We ran transition-state theory on r2SCAN+rVV10 on the reaction O-H* + Hf(MeCp)2Me2 → O-Hf(MeCp)2Me* + CH4 (Hf(MeCp)2Me2 = dimethylbis(methylcyclopentadienyl)hafnium) on amorphous SiO2 surface bearing 4.1 OH groups per nm² (1.45 nm² slab cell, gas phase at 10 Pa) (remark: this method missed its lab check on sticking probabilities; one patch of a glass that a learned potential made; the slab has a lower form) and found that its log10 of the net rate per site in s⁻¹, ignoring competing reactions (150 °C) is 3.4, its log10 of the net rate per site in s⁻¹, ignoring competing reactions (250 °C) is 2.4, its log10 of the net rate per site in s⁻¹, ignoring competing reactions (350 °C) is 1.7 and its log10 of the net rate per site in s⁻¹, ignoring competing reactions (450 °C) is 1.1.